LiBaNb2O6F (I-4m2) | DFT (r2SCAN) | hole mass (in the ab plane): 1.1 m_e
C10H11N3O4 (P-1) | r2SCAN+rVV10 | hole mass (at 3° from the normal to the ac plane): 6.1 m_e | hole mass (along a): 14 m_e
LiHgPO4 (I-4) | DFT (r2SCAN) | hole mass (in the ab plane): 7.1 m_e | hole mass (along c): 8.3 m_e
BaTiSe3 (barium titanium selenide) (Cc, No. 9) | r2SCAN+rVV10 | hole mass (at 13° from [10−1]): 0.50 m_e | hole mass (along b): 0.52 m_e | hole mass (at 21° from [101]): 2.0 m_e
TlInGeF6 (P3m1, No. 156) | DFT (r2SCAN) | hole mass (in the ab plane): 2.4 m_e | hole mass (along c): 8.7 m_e
SrOsO5 (Cc, No. 9) | DFT (r2SCAN) | hole mass (at 3° from the normal to the bc plane): 3.2 m_e | hole mass (at 3° from c): 16 m_e | hole mass (along b): 33 m_e
Rb3Ca2H4F3 (Immm, No. 71) | DFT (r2SCAN) | hole mass (along b): 2.6 m_e | hole mass (along a): 3.8 m_e | hole mass (along c): 20 m_e
SrY2O4 (Cmcm) | DFT (r2SCAN) | hole mass (along c): 1.2 m_e | hole mass (along a): 9.4 m_e | hole mass (along b): 17 m_e
TlCuRhBr6 (C2, No. 5) | r2SCAN+rVV10 | hole mass (at 14° from c): 3.3 m_e | hole mass (at 14° from the normal to the bc plane): 8.1 m_e | hole mass (along b): 8.3 m_e
YNi2SbO6 (R3, No. 146) | r2SCAN+U | hole mass (in the ab plane): 8.2 m_e | hole mass (along c): 6.1 m_e
Cr2O3 (chromia) (R-3, No. 148) | r2SCAN+U | hole mass (in the ab plane): 2.9 m_e | hole mass (along c): 4.8 m_e
Y3MnGaS7 (P63) | DFT (r2SCAN) | hole mass (in the ab plane): 2.8 m_e | hole mass (along c): 2.2 m_e
K3Sc3NpTe8 (R-3m) | r2SCAN+rVV10 | hole mass (in the ab plane): 0.44 m_e | hole mass (along c): 7.8 m_e
Sr3CeTh2As6 (C2/m, No. 12) | r2SCAN+rVV10 | hole mass (along a): 0.70 m_e | hole mass (along b): 0.70 m_e | hole mass (normal to the ab plane): 1.1 m_e
NaMoO3(IO3) (P21, No. 4) | DFT (r2SCAN) | hole mass (along a): 1.0 m_e | hole mass (along b): 1.5 m_e
Rb3GaF6 (P21/c) | DFT (r2SCAN) | hole mass (along b): 39 m_e